| Formula | Space group | Functional | Computed smallest direct gap from G0W0 with spin-orbit coupling [eV] | Computed offset of the smallest direct gap above the band gap in G0W0 with SOC [eV] |
|---|---|---|---|---|
| trigonal CaZn2P2 | P-3m1, No. 164 | G₀W₀@r²SCAN (with r²SCAN's spin-orbit coupling added) | 2.03 | 0.27 |
| Tl2HfSeS2 | P21/m | G₀W₀@r²SCAN (with r²SCAN's spin-orbit coupling added) | 1.71 | 0.39 |
| RbYZnS3 | Cmcm | G₀W₀@r²SCAN (with r²SCAN's spin-orbit coupling added) | 4.51 | 0.09 |
| Rb2PtC2 | P-3m1 | G₀W₀@r²SCAN (with r²SCAN's spin-orbit coupling added) | 1.88 | 0.00 |
| monoclinic Ag2MgSnS4 | Pc, No. 7 | G₀W₀@r²SCAN (with r²SCAN's spin-orbit coupling added) | 2.27 | 0.00 |
| trigonal BaCdO2 | P3121, No. 152 | G₀W₀@r²SCAN (with r²SCAN's spin-orbit coupling added) | 3.28 | 0.00 |
| tetragonal Ba8As5Cl | I-4, No. 82 | G₀W₀@r²SCAN (with r²SCAN's spin-orbit coupling added) | 1.87 | 0.00 |
| orthorhombic barium indate | - | G₀W₀@r²SCAN (with r²SCAN's spin-orbit coupling added) | 2.57 | 0.00 |
| rhombohedral gallium germanium telluride | R-3m, No. 166 | G₀W₀@r²SCAN (with r²SCAN's spin-orbit coupling added) | 1.03 | 0.00 |
| hexagonal LuAl3C3 | P63/mmc, No. 194 | G₀W₀@r²SCAN (with r²SCAN's spin-orbit coupling added) | 1.99 | 1.24 |
| rhombohedral ScInSe2 | R-3m, No. 166 | G₀W₀@r²SCAN (with r²SCAN's spin-orbit coupling added) | 1.88 | 1.00 |
| trigonal CaCd4Te5 | P3m1, No. 156 | G₀W₀@r²SCAN (with r²SCAN's spin-orbit coupling added) | 1.69 | 0.00 |
| monoclinic AgZnGaS3 | Cm, No. 8 | G₀W₀@r²SCAN (with r²SCAN's spin-orbit coupling added) | 2.14 | 0.04 |
| rhombohedral CdZn4Se5 | R3m, No. 160 | G₀W₀@r²SCAN (with r²SCAN's spin-orbit coupling added) | 2.10 | 0.00 |
| tetragonal AgGaGeSe4 | I-4, No. 82 | G₀W₀@r²SCAN (with r²SCAN's spin-orbit coupling added) | 2.30 | 0.00 |
| M'-yttrium tantalate | P2/c, No. 13 | G₀W₀@r²SCAN (with r²SCAN's spin-orbit coupling added) | 6.71 | 0.44 |
| monoclinic tricalcium tungstate | P21/c, No. 14 | G₀W₀@r²SCAN (with r²SCAN's spin-orbit coupling added) | 5.45 | 0.21 |
| orthorhombic Sr5Ge2N6 | P212121, No. 19 | G₀W₀@r²SCAN (with r²SCAN's spin-orbit coupling added) | 2.98 | 0.03 |
| wurtzite cadmium telluride | - | G₀W₀@r²SCAN (with r²SCAN's spin-orbit coupling added) | 1.59 | 0.00 |
| TlGeI3 | Pnma | G₀W₀@r²SCAN (with r²SCAN's spin-orbit coupling added) | 2.75 | 0.08 |
| rhombohedral HgCd4O5 | R-3m, No. 166 | G₀W₀@r²SCAN (with r²SCAN's spin-orbit coupling added) | 1.08 | 0.03 |
| rhombohedral BiSc3(BO3)4 | R32, No. 155 | G₀W₀@r²SCAN (with r²SCAN's spin-orbit coupling added) | 5.26 | 0.07 |
| rhombohedral YInSe3 | R3m, No. 160 | G₀W₀@r²SCAN (with r²SCAN's spin-orbit coupling added) | 1.72 | 0.00 |
| tetragonal AgMg2GaS4 | I-42m, No. 121 | G₀W₀@r²SCAN (with r²SCAN's spin-orbit coupling added) | 3.80 | 0.10 |